We ran BLYP on a (111)-oriented surface of W3Ag (space group Pm-3m) (9.2 Å film) and found that its electronic DOS in a window of about ±0.2 eV centered on the Fermi energy is 0.946 states/eV per atom. When a (001)-oriented surface of PdNiGeSi (space group P2_1/m) (12.0 Å film) is calculated with LDA, the electronic DOS in a window of about ±0.2 eV centered on the Fermi energy is 0.392 states/eV per atom.